Calculated properties

| crystal | symmetry | case | method | remark | result |
|---|---|---|---|---|---|
| SnF4(001) | - | reaction Sn(OH)2* + F* + H2O(g) → Sn(OH)3* + HF(g) at a top Sn atom (originally bonded to 6 F), 1.65 nm² cell | HSE06-D3(BJ)//r2SCAN+rVV10 | not checked against measurements | energy of reaction for ligand uptake -0.10 eV |
| bcc Mo bicrystal with Hf at its Σ3 (110) twist boundary | - | one impurity atom per 0.84 nm² | r²SCAN | this method missed its lab check | segregation energy at the most stable site, relative to a substitutional site in bulk Mo (negative = favorable segregation) 0.04 eV |
| bare W(110) | - | Cl atom (in Cl3Si; bonded to Si) of the adsorbed product of the step SiCl4 → SiCl3* + Cl*, coverage 0.88 per nm² | PBEsol ΔSCF on r2SCAN+rVV10 geometries | not checked against measurements; the product may have lower forms; a charge-transfer final state, so the main line may lie higher | Cl 2p3/2 binding energy shift relative to Cl bonded to Si in gas-phase SiCl4 (work function of the adsorbate-free surface added) -2.74 eV |
| Ge | - | C_Ge–N_Ge center, N↑ − N↓ equivalent to 1 μB at q = -2 and 0 μB at q = -3 | DD-r2SCAN | it has rearranged away from the named sites; one charge is never the lowest (negative U); depends on the cell's size; such values missed their lab check | relaxation energy in charge state -2, from the equilibrium geometry of charge state -3 0.08 eV; Huang–Rhys factor S for relaxation in charge state -2 from the geometry of charge state -3 7.2; effective vibrational energy ħΩ of the charge -2 state along the -2/-3 configuration coordinate 11 meV; relaxation energy in charge state -3, from the equilibrium geometry of charge state -2 0.10 eV; Huang–Rhys factor S for relaxation in charge state -3 from the geometry of charge state -2 8.9; effective vibrational energy ħΩ of the charge -3 state along the -2/-3 configuration coordinate 12 meV |
| gaseous AsH2I | - | name: iodoarsine | binary-encounter-Bethe (BEB) theory on G0W0 levels//ωB97X-D3(BJ) | this method missed its lab check | maximum of the total ionization cross section σ_ion(E) for electron collisions 10.8 Å² |
| reconstructed, initially unterminated m-HfO2(001) with 2 F substituting for each O (5.7 per nm²) | - | recoil ejection of HfF4 from the surface, whole-group outward normal kick of HfF4 (shared ligands counted), surface bonds 3 Hf-O + 3 F-Hf, Hf depth 1.69 Å below the highest atom, 1.06 nm² cell at 0 K | r2SCAN molecular dynamics | not checked against measurements; may be off, as the trajectory didn't conserve energy well | estimated outward kinetic energy of the ejected HfF4 after a recoil of 11.91 eV 0.77 eV |
| Al3Ti | I4/mmm | Ti randomly substituted for Al, Strukturbericht D0_22, 6.2 per 100 sites (8% on the Al sublattice), moments initially parallel, no thermal motion, direction average, Mott two-current model | PBEsol + Kubo-Greenwood | spin mixing could raise it; relaxed without spin | residual electrical resistivity 139 micro-ohm cm; residual electrical resistivity normalized by defect concentration 22 μΩ cm per % of sites |
| reaction Ni(CH2CHCH2)(Cp)* → Ni(CH2CCH2)(Cp)* + H* on Ni-terminated δ-Ni2Si(100) (axes b < a < c) precovered with 13.4 Si per nm² | - | surface cell area 1.05 nm² | r2SCAN+rVV10//rev-vdW-DF2 | the same calculation in rev-vdW-DF2 missed its lab check on clean surfaces' barriers; the surface itself rearranges; it binds differently on the clean surface | E_TS(covered) − E_TS(clean), both relative to the gas phase 2.11 eV |
| Si | - | Ga_Si–Cr_i center, charge 0, spin 5/2, about C3v symmetry, nucleus: Si with 4 Si at 2.32 to 2.42 Å and 1 Cr at 2.50 Å, 2.5 Å from the atom with the most spin, mean of 3 alike | PBEsol on HSE06 geometries | the isotropic part lacks core polarization | isotropic hyperfine interaction with the ²⁹Si nucleus 5.30 MHz; A_dip(²⁹Si) (A∥ = A_iso + 2A_dip) 1.06 MHz |
| zircon (ZrSiO4) | - | P_Si–Va_Si center, charge 0, spin 1/2, about Cs symmetry, nucleus: Zr with 8 O at 2.11 to 2.27 Å, 4.83 Å from the atom with the most spin | PBEsol on HSE06 geometries | the isotropic part is numerically unsure by about 3 MHz; the isotropic part lacks core polarization | ⁹¹Zr isotropic hyperfine coupling constant 0.37 MHz |
| amorphous InGaZnO_x (In/Ga/Zn molar ratio 4/1/1) | - | O atom (bonded to 2 In, 1 Ga and 1 Zn; 3.93 Å from the defect) at interstitial H (charge +1; as a hydroxyl; nearest metals In at 2.5 Å, Zn at 2.5 Å, In at 2.6 Å, In at 2.8 Å and In at 3.0 Å) | LAK on r2SCAN geometries | such values missed their lab check; a learned potential made the glass | ¹⁷O quadrupole coupling constant (C_Q) 2.24 MHz |
| ZrO2:(Si,Sn) in the polar Pca2₁ phase, on 3.12% and 3.12% of cation sites respectively | - | zero stress, single Zr30SiSnO64 SQS, homogeneous polarization switching via Pbcm, O ions crossing the cation planes | DFT-LDA | the same calculation in r2SCAN+rVV10 missed its lab check; real films switch at far lower fields | forward intrinsic coercive field (maximum-slope estimate from the switching path) 16.3 MV/cm; intrinsic coercive field from the maximum slope of the switching path, backward 18.0 MV/cm |
| TaN | P-62m | vacancy-assisted hafnium migration, at a Ta lattice site with a paired Ta vacancy, rich limits bounded by the pure elements or by spontaneously forming vacancies, no competing compounds included | r²SCAN | this method missed its lab check; may not be converged with the cell's size; diffusion in real samples may be far faster | activation energy for diffusion including vacancy formation in the tantalum-rich limit 6.58 eV; activation energy for diffusion including vacancy formation in the nitrogen-rich limit 3.88 eV |
| As-vacancy defect close to the Al2O3-on-GaAs(001) interface (GaAs termination: Ga) | - | 1.7 Å into the GaAs from interface 1, the upper cation-terminated (001) face of GaAs against Al2O3, site bonded to 4 Ga | TASK | one site in one model; the defect moves or rebonds away from this site; includes a wider rearrangement of the stack; a lower state of another sort isn't counted; not converged with the cell's size; the same calculation in HSE06 missed its lab check | disproportionation energy U_eff for 2 D^q → D^(q+1) + D^(q−1), q = +1 1.22 eV; disproportionation energy U_eff for 2 D^q → D^(q+1) + D^(q−1), q = 0 -0.26 eV |
| a bilayer of PtSSe (S-Pt-Se from the bottom) on SnS2 in AbC AcB stacking | - | sites lettered from the bottom, anions in capitals, strained to a common lattice | DFT-LDA | not checked against measurements | spacing of the atomic planes bounding the van der Waals gap 2.764 angstrom; potential step (top vacuum minus bottom vacuum) 683.9 mV; frequency of the shearing vibration between rigid layers 17.9 cm^-1; interlayer breathing mode of rigid layers 33.3 cm^-1 |
| Cu(hfac)(cod) adsorbed on Al-terminated θ-CuAl2(001) precovered with 1.6 CH3CH(CH2)CH3 per nm² | - | 1.83 nm² cell, cod: 1,5-cyclooctadiene, hfac: hexafluoroacetylacetonate | r2SCAN+rVV10//rev-vdW-DF2 | the same calculation in rev-vdW-DF2 missed its lab check on clean surfaces; the surface itself rearranges; an adsorbed state may be short-lived; it may split as it lands; the layer has a lower arrangement that the search missed | surface binding energy of the adsorbate, E_b (negative if bound) -3.82 eV |
| bixbyite In2O3 | - | Au_In, S6 site of the In sublattice, no net charge, 1x10^20 defects per cm^3 | r2SCAN + T-matrix and Boltzmann transport | this method missed its lab check | lattice thermal conductivity at room temperature with defect scattering from the mass difference only 12.4 W/m-K; LTC at room temperature with the defect modelled solely by changes in interatomic force constants 12.5 W/m-K |
| amorphous In-Ga-Zn oxide (In:Ga:Zn = 1:4:1) | - | O atom (bonded to 3 Ga at 1.84 to 1.90 Å), defect-free, quenched sample 3 | r2SCAN with semicore states | such values missed their lab check; a learned potential made the glass; the sign means little, as η is near 1 | ¹⁷O quadrupole coupling constant (C_Q) 4.95 MHz |
| amorphous InGaZnO4 (cooled at 3 K/ps) | - | O atom (of a hydroxyl; neighbours Ga at 1.91 Å (which has 4 O), Ga at 1.93 Å (4 O); H at 0.980 Å; 0.98 Å from the defect) at interstitial H (charge -1; as a hydroxyl; nearest metals Ga at 2.4 Å, Ga at 2.4 Å, Zn at 2.6 Å, Ga at 3.2 Å and Ga at 3.3 Å) | HSE06 ΔSCF on r2SCAN geometries | a learned potential made the glass; it may ionize in a larger cell; metals trap two of the electrons, and in HSE06 such forms are almost never as stable as charge +1; without the cell's charged background, about 0.2 eV higher per unit of positive charge | ΔE_B(O 1s) with respect to the pristine-film O average 2.02 eV |
| zinc-blende InP | F-43m | Pd on In's site, net spin 2 μB at charge +1 and 3 μB at charge 0 | r²SCAN | the same atoms are lower as another defect; the spin is unsure; such values missed their lab check | PL band width W(0 K) for electron capture by the +1 state 0.10 eV |
| reaction Ni(dmap)2* → Ni(dmap)* + dmap* on Al/Ni-terminated NiAl(110) precovered with 4.9 C2H5 per nm² | - | 1.64 nm² cell, dmap: 1-dimethylamino-2-propoxide | harmonic transition-state theory on rev-vdW-DF2 | this method missed its lab check on clean surfaces' barriers; the layer rearranges into a higher form than its reference, and a lower one may exist; any barrier to entering the layer is left out; the saddle is mainly another motion than the bond's breaking; may be too fast, as any rise to the separated fragments isn't counted; DFT didn't follow the whole path | log10 of the reactive uptake coefficient at 300 °C, excluding site blocking by the layer -8.1 |
| layered hexagonal (held flat) AlN with Ca on 8.33% of the cation sites and Zr on 8.33% of the cation sites | - | clamped to the wurtzite phase's (0001) plane at -1% biaxial strain, one quasi-random Al40Ca4Zr4N48 cell | GGA-PBEsol | not checked against measurements | ΔE relative to the wurtzite film 389.4 meV per formula unit |
| sapphire (Al2O3) | - | As_Al, N↑ − N↓ equivalent to 1 μB at q = -1 and 0 μB at q = -2 | r²SCAN | - | configuration coordinate displacement ΔQ for the -1/-2 transition 2.88 amu^½ Å; largest atomic displacement between the -1 and -2 charge states 0.34 angstrom |
| Ga2O3 in the amorphous state | - | Ga atom (bonded to 4 O; to 5 O without the defect; 2.31 Å from the defect) at an O vacancy (charge 0; the missing O was bonded to 3 Ga; nearest metals Ga at 1.4 Å, Ga at 1.7 Å, Ga at 2.3 Å, Ga at 3.3 Å and Ga at 3.4 Å) | LAK on r2SCAN geometries | such values missed their lab check; a learned potential made the glass; includes a lasting rearrangement of the glass | ⁷¹Ga QCC (C_Q) 33.1 MHz |
| monoclinic ZrO2 | - | C_O–C_O center, charge -1, spin 1/2, on the O site with 4 Zr at a mean 2.21 Å and the O site with 3 Zr at a mean 2.09 Å, about C1 symmetry, nucleus: Zr with 6 O at 2.08 to 2.29 Å and 1 C at 2.38 Å, 3.72 Å from the atom with the most spin | r2SCAN on HSE06 geometries | not checked against measurements; this charge is never the stable one | quadrupolar coupling constant of ⁹¹Zr -33.1 MHz |
| the reaction O2* → 2 O* on Ir(211) precovered with 1.8 CH2CHCH2 per nm² | - | 1.09 nm² cell | r2SCAN+rVV10//rev-vdW-DF2 | the same calculation in rev-vdW-DF2 missed its lab check on clean surfaces' barriers; no saddle was found on the path | forward barrier on the proposed reaction coordinate, measured from the adsorbed reactant 0.00 eV; proposed-path E_max relative to infinitely separated product adsorbates 2.58 eV |
| interstitial Li in amorphous Cu50Zr50 | - | inserted into the largest voids, then relaxed, average over sites | r²SCAN | a learned potential made the glass | q_Bader(Li) at the lowest-barrier saddle point 0.81 e; atomic volume of Li from Bader analysis, saddle point of the easiest hop 3.0 Å3; magnetic moment of Li at the saddle point of the lowest-barrier hop 0 Bohr magnetons; nearest-neighbor distance of Li at the saddle point of the lowest-barrier hop 2.26 angstrom |
| HfSiO4 | I41/amd | Si_Hf–Va_Hf center, charge -4, C2 symmetry, local vibrational mode: the highest of 3 found about its light atoms, in a phonon gap | r²SCAN | - | proportion of the vibrational mode's kinetic energy carried by an O neighbour 1.67 Å away from the Si of the defect (lesser share of 2 such neighbours) 0.03; polar angle θ of the displacement relative to c (defect Si) 4 deg |
| a-InZnO (In:Zn = 2:1) | - | In atom (bonded to 5 O; to 6 O without the defect; 3.94 Å from the defect) at an O vacancy (charge +2; the missing O was bonded to 3 In and 1 Zn; nearest metals In at 2.3 Å, Zn at 2.4 Å, In at 2.7 Å, In at 2.8 Å and In at 3.0 Å) | HSE06 on r2SCAN geometries | such values missed their lab check, which had only other elements; a learned potential made the glass; includes a lasting rearrangement of the glass | C_Q (e²qQ/h) of ¹¹⁵In 270 MHz |
| pseudomorphic Si0.5Ge0.5/Si(001) | - | Si atom (bonded to 4 Si at 2.34 to 2.60 Å; 2.1 Å from the defect's centre; 7.7 Å into the Si0.5Ge0.5 from the other interface) at a Ge vacancy (charge -2; 7.8 Å into the Si0.5Ge0.5 from the interface) in a stack | HSE06 ΔSCF | atoms' shifts narrowly missed their lab check; one small model of the interface; the frozen core made Si's shifts 12% too large in test molecules | Si 2p core-level shift relative to the mean binding energy inside defect-free Si0.5Ge0.5 -0.78 eV |
| one Cr atom on free-standing pristine monolayer 1H-MoS2, at 6% biaxial tension | - | where it lands, in a periodic sheet of 81 atoms | HSE06+rVV10 on r2SCAN+rVV10 geometries | the spin state depends on the k-mesh | energy of the highest occupied state referenced to the atom-side vacuum level -5.32 eV; lowest unoccupied level relative to vacuum on the atom side -4.86 eV |
| Nb(110) + 6.5 I/nm² (adsorbed on the bare surface) | - | reaction I(g) → I(surface), 0.92 nm² surface cell | r2SCAN+rVV10 | this method missed its lab check | coverage-averaged reaction energy, 0 → this coverage -3.98 eV |